At the rev-vdW-DF2 level, GeBiSbTe4 [R3m] shows an electron band mass of 0.09 m_0.

According to TASK, Ba3SrCa2Mo2O12 [P-4m2] (remark: doubtful: the result may have an error that comes from the set-up or the analysis) has an electron band mass of 1.05 m_0.

At the PBE level, Si₂GeN₄ [P1, no. 1] shows an electron band mass of 0.48 m_0.

According to AM05, Mg₂TiGeO₆ [R3, no. 146] has an electron band mass of 1.35 m_0.

At the PBE level, Mg₂CdZnO₄ [P3m1, no. 156] shows an electron band mass of 0.24 m_0.

According to WC, ScInN2 [C2/m] has an electron band mass of 0.43 m_0.

At the PBE+D3(BJ) level, Ga4AlP5 [I-4m2] (remark: doubtful) shows an electron band mass of 0.34 m_0.

According to PBE+D3, a freestanding sheet of In₆Se₅S [Cm, no. 8] (2 layers thick) has an electron band mass of 0.16 m_0.

At the PBE level, LiCuCl₂ [P3m1, no. 156] shows an electron band mass of 0.35 m_0.

According to mBJ, ordered Sc₀.₆Ga₀.₄N [I4/mmm, no. 139] has an electron band mass of 0.40 m_0.

At the r2SCAN level, BaNbSbO₆ [P312, no. 149] shows an electron band mass of 0.72 m_0.

According to PBE, ScInGaAlS₆ [R3, no. 146] (remark: doubtful) has an electron band mass of 0.82 m_0.

At the rev-vdW-DF2 level, Ca₆N₂AsP [Pmn2₁, no. 31] shows an electron band mass of 0.41 m_0.

At the PBEsol level, Na₃LiNb₄N₈ [R3̄m, no. 166] shows an electron band mass of 0.59 m_0.

At the PBE+D3(BJ) level, BiSbSeSTe [Cm] shows an electron band mass of 0.16 m_0.

At the PBE level, β-quartz germanium dioxide shows an electron band mass of 0.38 m_0.

According to SCAN, AlGaS₃ [R3c, no. 161] (remark: doubtful) has an electron band mass of 0.23 m_0.

According to PBE, W₂TeMoO₁₂ [Pmmm, no. 47] (remark: doubtful: the gap is so narrow that the bands may be inverted) has an electron band mass of 0.22 m_0.

At the PBE+D3(BJ) level, a freestanding sheet of 4H-tin disulfide (3 layers thick) shows an electron band mass of 0.36 m_0.

According to optB88-vdW, ordered GaP₀.₂As₀.₈ [R3m, no. 160] has an electron band mass of 0.04 m_0.

At the r2SCAN level, Ti2Pt2GeSi [R3m] shows an electron band mass of 0.57 m_0.

At the r2SCAN+rVV10 level, a freestanding sheet of beta-zirconium nitride iodide (2 layers thick) shows an electron band mass of 0.57 m_0.

According to r2SCAN, Ba₂MoWO₈ [I4̄, no. 82] (remark: doubtful) has an electron band mass of 2.32 m_0.

According to PBEsol, Y7InO12 [Pm] has an electron band mass of 0.85 m_0.

According to PBEsol, ordered GaP₀.₄As₀.₆ [Imm2, no. 44] has an electron band mass of 0.06 m_0.

According to PBE, ZrHfTi₂O₈ [C222, no. 21] (remark: doubtful) has an electron band mass of 0.81 m_0.

According to PBEsol+D3(BJ), CsK3I2Br2 [I4/mmm] has an electron band mass of 0.35 m_0.

At the PBE level, KRb₂AgCr₂O₈ [P3̄m1, no. 164] (remark: doubtful) shows an electron band mass of 6.67 m_0.

At the PBEsol level, Mg₂HfTiO₆ [R3m, no. 160] shows an electron band mass of 0.41 m_0.

According to LDA, rocksalt strontium sulfide has an electron band mass of 0.38 m_0.

According to r2SCAN+D3(BJ), a freestanding sheet of ordered InTe₀.₅Se₀.₅ [Cm, no. 8] (layer number N = 1) has an electron band mass of 0.20 m_0.

According to r2SCAN, TiSiO4 [I41md] has an electron band mass of 2.23 m_0.